DFT results

1. Ga4SeTe5 (space group R-3m): r²SCAN+rVV10 electronic DOS in a window of about ±0.2 eV centered on the Fermi energy 0.332 states/eV per atom
2. PbTi2HfO6 (space group #123): AM05 electronic DOS in a window of about ±0.2 eV centered on the Fermi energy 0.297 states/eV per atom